Cu4Co2SiGeO10 (Cm) / hybrid DFT (HSE06) (remark: doubtful) / computed bandgap: 1.20 eV
Na3NbSe4 (I-43m) / PET-OMAD-S (machine-learned potential) / mean atomic volume: 25.0 Å³ per atom